DFT results

AlGa₂InN₂As₂ [No. 6], pressurized to 2 GPa / HSE06 hybrid DFT / average volume per atom 17.0 Å3/atom
Co₂Lu [No. 141] / PBEsol+SOC / mean density of states in a window of roughly ±0.4 eV centred on E_F 1.234 states/eV per atom / maximum atom-resolved spin moment 1.019 Bohr magnetons / maximum magnitude of the site-projected orbital moment 0.080 Bohr magnetons
InAl2GaBAs5 [Cm] / PBEsol+D3 / computed bandgap 0.54 eV
Ta₂Ca₂O₇ [No. 12] / mBEEF / computed bandgap 5.13 eV
V₂BaKO₆ [No. 225], in the unit cell of KBaTa₂O₆ / PBEsol+SOC / mean density of states in a window of roughly ±0.2 eV centred on E_F 0.275 states/eV per atom / maximum atom-resolved spin moment 0.000 Bohr magnetons
Pd₅Co [No. 189], +2.25% (10-10) biaxial strain, out-of-plane dimension fixed / PBEsol+DMFT / max. long-lived d moment (PM state) 1.966 Bohr magnetons / highest instantaneous on-site magnetic moment of the d electrons 2.075 Bohr magnetons
Al₂Ni₃ZnHf₂ [No. 115] / HSE06 hybrid DFT / average volume per atom 14.4 Å3/atom
RuMo [No. 51] / r2SCAN meta-GGA (remark: without LO-TO splitting) / highest optical phonon frequency at Γ 206 cm⁻¹
SnCd₂SiSb₄ [No. 121] / r2SCAN meta-GGA / average volume per atom 32.6 Å3/atom
As₂S₅ [No. 43] / DFT (PBEsol) / average electron effective mass 0.81 m0
Cu₃Ag₂Pt [No. 187] / DFT (PBEsol) / enthalpy of formation 0.05 eV atom⁻¹
CaLa2VO6 [R-3] / DFT (PBEsol) / enthalpy of formation -3.11 eV atom⁻¹
Pb2SeTe [P-3m1] / SG4 (remark: without LO-TO splitting) / highest optical phonon frequency at Γ 124 cm⁻¹
Ta5Pd2 [I4/mmm] / r2SCAN+rVV10 / enthalpy of formation -0.23 eV atom⁻¹
TaGaSrO₅ [No. 15] / r2SCAN+D3(BJ) / computed direct gap E_g,dir 4.256 eV
CdZn2SeTeS [Cm] / HSE06 hybrid DFT / lowest Γ-point phonon frequency excluding acoustic modes (imaginary reported as negative) 33.54 cm⁻¹
cubic FeSrO₃ / SCAN+rVV10 / mean density of states in a window of roughly ±0.4 eV centred on E_F 0.176 states/eV per atom / spin polarisation near the Fermi level 0.98 % / maximum atom-resolved spin moment 3.295 Bohr magnetons [observed: ordered moment 2.7 μB (perovskite, for Fe, 77 K, helical spin structure)]
HgLi₂SiS₃Se [No. 8] / HSE06 hybrid DFT / average of the 4 shortest interatomic distances from the Li site 2.445 angstrom
NiAs-type TiSe [P63/mmc], +2% biaxial strain in the (11-20) plane / r2SCAN+rVV10 / computed bandgap 0.00 eV
Sc₄GeSe₂P [No. 10] / HSE06 hybrid DFT / mean density of states in a window of roughly ±0.2 eV centred on E_F 0.226 states/eV per atom
In2SrF4 [I4/mmm] / vdW-DF2 (remark: doubtful) / average electron effective mass 0.69 m0
InNb₆V [No. 200] / SOGGA11 (remark: without LO-TO splitting) / highest optical phonon frequency at Γ 221 cm⁻¹
KLiCdSe2 [I-4m2], on the lattice of KLiMgSe2 / r2SCAN0 / computed bandgap 3.32 eV
Cu₂ScBaGe₂ [No. 164], in the unit cell of BaYCu₂Ge₂ / r2SCAN meta-GGA / intrinsic resistivity at 300 K 42.3 μΩ cm